First-principles data

Calculations on Ti_i migration in β-N4Si3 (charge state +2, unpaired electrons: 2) with RPA+ on r2SCAN's orbitals (remark: this method missed its lab check) yield a migration barrier (along [0 0 1]) of 0.65 eV.

Calculations on Zr_i migration in 3C-CSi (charge state +2) with CCSD(T) embedded in RPA+ (remark: If the spin changes on the way, to 2 unpaired electrons, the barrier in r2SCAN could be as low as 1.84 eV; HSE06's own value at that k-point differs by 0.58 eV from that with the cell's usual sampling, so the defect's levels disperse or its state differs; The region's orbitals weren't clearly set apart from the rest in both structures, so the two regions may not be alike; this method missed its lab check) yield a migration barrier (in all three dimensions) of 2.04 eV.

Calculations on Pt_i migration in hexagonal La2O3 (charge state +2) with r2SCAN yield a migration barrier (within the (0 0 1) plane) of 1.84 eV and a upper bound on the migration barrier (in all three dimensions) of 3.23 eV.

Calculations on sulfur vacancy hopping in 6H-SZn (ion charge: -2, path: the easiest) with r2SCAN on a learned potential's paths yield a migration barrier of 1.70 eV.

With r2SCAN, we obtain for Ru migration by the interstitial mechanism in BeO [P63mc] (wurtzite, charge +1, unpaired electrons: 1) a migration barrier (within the (0 0 1) plane) of 1.18 eV and a upper bound on the migration barrier (in all three dimensions) of 1.45 eV.

With r2SCAN on a learned potential's paths, we obtain for Cu_i migration in CaCuSTe2Y [Cmcm] (ion charge: 1, path: the easiest) a migration barrier of 0.18 eV.

With HSE06, we obtain for Hf migration by the vacancy mechanism in Y2O3 [Ia-3] (bixbyite, on Y's site, paired with a vacancy of Y, charge -2) a migration barrier (in all three dimensions) of 3.44 eV and a top of the highest hop in which the guest moves of 3.44 eV.

Calculations on zinc vacancy hopping in monoclinic O4WZn (ion charge: 2, path: the easiest) with r2SCAN on a learned potential's paths yield a migration barrier of 1.45 eV.

Calculations on barium vacancy hopping in Ba3O7V2 [I4/mmm] (ion charge: 2, path: the easiest) with r2SCAN+U on a learned potential's paths yield a migration barrier of 2.41 eV.

With r2SCAN, we obtain for Fe migration by the interstitial mechanism in AlN [P63mc] (wurtzite, charge +2) (remark: At the highest saddle the closed shell isn't the lowest electronic state; If the spin changes on the way, to 4 unpaired electrons, the barrier in r2SCAN could be as low as 1.30 eV; In HSE06 the form with 4 unpaired electrons is 0.10 eV lower, and its own barrier is 1.11 eV; If the spin changes on the way, to 2 unpaired electrons, the barrier in r2SCAN in the smaller cell could be as low as 1.97 eV) a migration barrier (within the (0 0 1) plane) of 3.32 eV and a upper bound on the migration barrier (in all three dimensions) of 4.19 eV.

Calculations on N_i migration in AlAs (charge state 0, unpaired electrons: 1) with CCSD(T) embedded in RPA+ (remark: The program warned of lost_moment) yield a migration barrier (in all three dimensions) of 1.75 eV.

With RPA+ on HSE06's orbitals, we obtain for H migration by the interstitial mechanism in HfSiO4 (zircon-type, charge +1) (remark: this method missed its lab check) a migration barrier (along [0 0 1]) of 0.46 eV.

With r2SCAN on a learned potential's paths, we obtain for oxygen vacancy hopping in o-HfO2 [Pca21] (ion charge: -2, path: the easiest) a migration barrier of 0.61 eV.

With r2SCAN, we obtain for Zn migration by the interstitial mechanism in InGaAs2 (ordered zinc-blende, charge +2) a migration barrier (within the (0 0 1) plane) of 0.72 eV.

Calculations on Ge_i migration in monoclinic O2Zr (charge state 0) with HSE06 (remark: this method missed its lab check) yield a migration barrier (within the (1 0 0) plane) of 2.57 eV.

Calculations on N_i migration in InP (charge state 0, unpaired electrons: 1) with r2SCAN (remark: In r2SCAN, at the highest saddle, a mostly filled level lies 0.20 eV above the host's conduction edge, so with that method's gap the defect may not hold this charge there) yield a migration barrier (in all three dimensions) of 1.39 eV.